## the third transition state in the aqueous cleavage of the Ge-Si bond of Ge(OH)3-SiH3 (a cluster model of SiGe) by OH⁻ with N(CH3)4⁺, 3 further explicit waters, etchant at 1 mol/L, its parts already together, associative path; at this point: H transfer
B3LYP-D4/C-PCM results
d(Ge–Si) for the bond to the leaving group: 4.190 angstrom
imaginary-mode frequency νi (magnitude): 989 cm-1